## CuNiZr2 (space group P21/m), (100) facet, 9.9 Å thick film
DFT (PBEsol) results
DOS within ~0.2 eV of EF: 1.034 states/eV per atom

## ZnAuHf4C2 (space group P-6m2)
PET-OMAD-S (machine-learned potential) results
remark: without LO-TO splitting
highest phonon wavenumber at q = 0 (without LO–TO splitting): 587 cm-1

## Pd6BaSi4 (space group P-6m2), neutral V(Pd) (11-fold site), calculated in a cell of 33 atoms
r2SCAN meta-GGA results
average outward breathing displacement of the defect's nearest neighbours: -0.017 Å
displacement d_max of the most displaced host atom: 0.098 Å

## SnZrRa2O6 (space group Fm-3m), K(Ra), substitution level 1/8
RS-DDH results
theoretical max. energy gap near EF: 4.760 eV
maximum local spin moment: 0.043 Bohr magnetons

## TiAuZnGa (space group Pmmm), Ag substituting for Zn, 1 in 8
r2SCAN meta-GGA results
cell length a: 3.904 Å
lattice parameter b: 3.925 Å
cell length c: 4.112 Å
mean distance between the dopant and its 12 nearest neighbours: 2.846 Å
relative change in mean atomic volume: 0.822 %

## Ba2Pd3AuSn4 (space group P-4m2), neutral Pd interstitial, 30-atom cell, from the pure elements
optB88-vdW results
remark: doubtful: it includes the strain energy of another functional's geometry
E_f: 0.55 eV

## Nb2MoZn (space group P4/mmm)
r2SCAN+SOC results
DOS within ~0.4 eV of EF: 0.533 states/eV per atom

## Zn3Au3Ca (space group P63/m), (0001) facet, 4.2 Å thick film
HSE12 results
remark: doubtful
theoretical min. direct gap: 0.578 eV

## Al2PdPtCa (space group P4/nmm), neutral Al(Pt), 40 atoms per supercell, pure elements as reference
DFT (PBEsol) results
E_f: 2.38 eV

## Ga3InTe3S (space group P3m1)
rVV10 results
theoretical max. energy gap near EF: 0.205 eV
theoretical energy of the lowest unoccupied state relative to the highest occupied state: 0.205 eV

## La7Sr (space group Immm), (100) facet, 7.4 Å thick film
r2SCAN meta-GGA results
theoretical VBM–CBM gap: 0.00 eV

## Ge (space group P42/mnm), (001) facet, H-capped slab of thickness 10.0 Å
HSE06 hybrid DFT results
CBM depth below vacuum: 3.37 eV